Simulation summary

Calculations on Sc3RuRh2Ga3 (P-62m) with PBEsol yield a calculated band gap of 0.00 eV.

With DSH, we obtain for FrRbK2OBr2 (I4mm) a calculated band gap of 4.22 eV.

With LDA, we obtain for KBiO2 (C2/c) (+2% biaxial strain in the (010) plane) a calculated band gap of 1.69 eV.

Calculations on NaMgAs (R-3m) with HSE06 yield a calculated band gap of 1.81 eV.

Calculations on β-Y2Si2O7 with RS-DDH yield a calculated band gap of 7.81 eV.

With HLE16, we obtain for InC3O6H3 (R3m) a calculated band gap of 3.29 eV.

With PBEsol0, we obtain for ScIn2N3 (P-3m1) ((0001) biaxial strain, ε = -2.25%) a calculated band gap of 2.96 eV.

With GAM, we obtain for Cs2KMoBrF5 (I4mm) (+3% biaxial strain in the (001) plane, other dimensions held) a calculated band gap of 1.90 eV.